Calculated properties

1. (110)-oriented W5V4Nb surface (space group P4/mmm, no. 123), 4.4 Å thick film: r2SCAN+SOC vacuum work function 4.68 eV
2. Sc2TeSe (space group P-6m2), (11-20) surface, 3.9 Å film: v2-sregTM vacuum work function 3.80 eV
3. Pd4Au3, (001) film, about 10 Å thick ({110} on the underlying cubic axes), with Ag for the outermost Pd: DFT-HSE06 vacuum work function 4.03 eV
4. CuPd2Zr, (100)-oriented film, ~8 Å slab cut parallel to {110} of the tetragonal parent structure, with Ni occupying the outermost Cu sites: DFT-PBEsol vacuum work function 4.25 eV
5. (100)-oriented FeNb2 surface (space group I4/mcm, no. 140), 6.0 Å thick film: DFT-HSE06 vacuum work function 4.11 eV
6. Ag3TeS3 (space group P21/m), (001) surface, 8.1 Å film: MS-B86bl vacuum work function 4.80 eV
7. (110)-oriented In3HfSc2 surface (space group P4/mmm, no. 123), 8.9 Å thick film: HSE12s vacuum work function 3.79 eV
8. NiCu5 (space group C2/m), (100) surface, 15.0 Å film: TASK vacuum work function 3.96 eV